## bare α-Al2O3(0001), Al atom (bonded to 3 Cl, and to 3 O of the surface) of intact adsorbed AlCl3, coverage 0.73 per nm²
r²SCAN ΔSCF on r²SCAN+rVV10 geometries results
remark: its lab check passed, but had no case like this; its calibration, in a metal, may not carry over
E$_B$(Al 2p3/2) (adsorbate-free surface E$_{vac}$ = 0, calibrated to one experimental line): 80.69 eV